Computed values

We ran r2SCAN meta-GGA on hydrogen interstitial (H_i) in a-In-Ga-Zn-O with In:Ga:Zn = 2:1:1 (Fermi level at the conduction band minimum, against ½H2) (remark: a learned potential made the glass; the activation energy is too high, to judge by measurements) and found that its sample-to-sample σ of the lowest-site formation energy plus long-range migration barrier, q = +1 is 0.07 eV.
When H_i in amorphous SnO<sub>2</sub> (Fermi level at the conduction band minimum, against ½H2) is calculated with HISS (remark: a learned potential made the glass; the activation energy is too high, to judge by measurements on In-Ga-Zn oxides), the sample-to-sample σ of the lowest-site formation energy plus long-range migration barrier, q = +1 is 0.19 eV.